Computed values

- Mg2SrBa3P3Cl3 (#8): r2SCAN effective mass of electrons 0.31 m_0
- SiSn (P3m1), P substituting for Sn (next to 4 Sn), 1 in 12: MACE-MPA-0 (machine-learned potential) substitutional energy -0.21 eV
- ZnHgSSe (P3m1): Stillinger-Weber (force field) volume 24.0 A^3/atom
- Al3Li, (111) surface slab, roughly 12 Å in thickness, outermost Al sites occupied by Mg: PBEsol nearest-neighbor distance averaged over all atoms 2.779 Å, thickness between the outermost atoms 9.665 Å, nearest-neighbour distance from a substitution site to the rest of the slab 2.853 Å
- SnGe3 (#156), (11-20) surface plane, d_slab = 10.4 Å, hydrogen termination: PBE ionization potential (IP) 4.44 eV
- ThGeO4 (thorium orthogermanate) (#88), (001) surface plane, 14.3 Å slab: LDA calculated minimum direct band gap 3.776 eV
- cubic boron nitride, (110) surface plane, 5.1 Å slab: PW91 ionization potential (IP) 6.55 eV
- Hg2STe (#160), (11-20) surface plane, 4.4 Å slab: r2SCAN nearest-neighbor distance averaged over all atoms 2.564 Å, extent of the slab's atomic coordinates along the surface normal 3.046 Å, min. internuclear distance 2.481 Å